Simulation summary

Zn4Ta2O9 (space group P-3c1), temperature: 300
functional: DFT-HSE06
HSE06 lattice thermal conductivity κ_lat in the c direction at 300 K from the phonon Boltzmann equation: 2.95 W/m·K

defect chalcopyrite mercury thiogallate (space group I-4), temperature: 300
functional: DFT-HSE06
HSE06 lattice thermal conductivity κ_lat in the c direction at 300 K from the phonon Boltzmann equation: 3.08 W/m·K

hexagonal dysprosium indate, temperature: 300
functional: DFT-HSE06
HSE06 lattice thermal conductivity κ_lat in the c direction at 300 K from the phonon Boltzmann equation: 11.77 W/m·K

orthorhombic ordered Ga0.5Al0.5N (space group Pna21), temperature: 300
functional: DFT-HSE06
HSE06 lattice thermal conductivity κ_lat in the c direction at 300 K from the phonon Boltzmann equation: 113.82 W/m·K